ferroelectric orthorhombic ZrO$_{2}$, Na$_{\mathrm{Zr}}$, in the growth that favours it most / r2SCAN with HSE06 band edges (remark: further charges may be stable) / formation energy (E$_{F}$ = E$_{g}$/2): 0.44 eV
Sc4Mg3Ni (P4/mmm), (001) surface, ending in Mg over Sc, Mg and Sc / r2SCAN / vacuum work function: 3.13 eV
tiemannite (HgSe) / r2SCAN+rVV10 / DOS(E$_{F}$) (with SOC): 0.00 per eV per atom
Pt$_{2}$Pd (I4/mmm, tetragonal), (103) facet, outermost layer Pt2Pd, subsurface Pt2Pd / r2SCAN / specific surface energy: 1.65 J/m2
SiS1.5Se0.5 (Ibam), random alloy / r2SCAN+rVV10 / mean first-shell distance R for Si–S pairs: 2.14 angstrom / mean first-shell distance R for Si–Se pairs: 2.27 angstrom
GaSc$_{3}$O$_{6}$ (R$\bar{3}$, rhombohedral), Ga$_{\mathrm{i}}$ / r2SCAN with HSE06 band edges (remark: further charges may be stable) / (1+/3+) defect level above the top of the valence band: 3.77 eV / (1+/3+) defect level below the bottom of the conduction band: 2.49 eV
PrV2Al20 (Fd-3m), neutral Pr vacancy, Pr-rich / r2SCAN / formation energy: 2.39 eV
SrZnF4 (I41/a), (101) surface, ending in SrF over F / r2SCAN / surface relaxation Δz of the outer F atoms (relative to the slab center, outward positive): 0.20 angstrom / surface relaxation Δz of the outer Sr atoms (relative to the slab center, outward positive): -0.25 angstrom
SnTiBa$_{2}$O$_{6}$ (Fm$\bar{3}$m, cubic), H$_{\mathrm{i}}$ / r2SCAN with HSE06 band edges (remark: further charges may be stable) / unpaired-spin count for q = +1: 0.00 / unpaired-spin count for q = 0: 1
NdSF (P4/nmm), (100) surface, ending in half a plane of NdSF over NdSF, from the bulk band edges / HSE06 (remark: 4f levels left out) / IP: 6.09 eV
PdUSb (P6$_{3}$/mmc, hexagonal), (0001) facet, outermost layer a half layer of U, subsurface PdSb / r2SCAN / vacuum work function: 2.66 eV
Fe$_{6}$ZrP$_{4}$ (P$\bar{6}$m2, hexagonal), (10$\bar{1}$0) facet, outermost layer 2 P, subsurface Fe / r2SCAN / vacuum work function: 4.87 eV